Computed values

| compound | case | functional | remark | result |
|---|---|---|---|---|
| interstitial F in a-InGaZnO₄ at a reduced density of 5.53 g/cm³ | fluoride site at q = -1, bond lengths F–Zn 1.97 and 2.38 Å, F–In 2.29 Å, EF at the CBM, referenced to ½F₂ | HISS | a learned potential made the glass; not checked against measurements; one site in one model | formation energy (charge -1) -3.47 eV |
| α-cristobalite SiO₂(101) slab with single (Q3) silanols at a coverage of 4.9 nm⁻² | C atom (in a molecule with no bond to the surface; bonded to O and Co; one of 2 alike) of intact adsorbed CoCp(CO)2, at a coverage of 0.61/nm² | PBEsol ΔSCF on r2SCAN+rVV10 geometries | not checked against measurements | core-level C 1s binding-energy shift (relative to C bonded to O and Co in gaseous CoCp(CO)2) 0.33 eV |
| clean (0001) facet of Ru | reaction RuO4 → RuO3* + O* at a full inhibitor layer of (dimethylamino)trimethylsilane (bound by SiMe3(NMe2) → SiC5H14N* + ½ H2; 1.9 per nm²), less one molecule per cell,, A = 1.57 nm² per cell | r2SCAN+rVV10 | not checked against measurements | reaction energy (from the separated reactants to the adsorbed products) -5.76 eV |
| uncovered (1̄11) face of HfO₂ in the monoclinic phase | recoil ejection of O from the surface, 10.77 eV primary knock-on atom O, 0.46 Å deeper than the outermost atom, 3 O–Hf bonds to the slab, directed along the normal toward vacuum, 1.31 nm² cell, 0 K, one simulation | r2SCAN molecular dynamics | - | kinetic energy of the O along the normal (at 56.74 fs) 1.14 eV; kinetic energy of the O along the normal (at 71.35 fs) 0.95 eV |